DFT results

Zr3Pd2 [P4/mbm] / r²SCAN / mean Bader basin volume V_Bader of Zr 17.0 Å3 / mean Bader basin volume V_Bader of Pd 24.0 Å3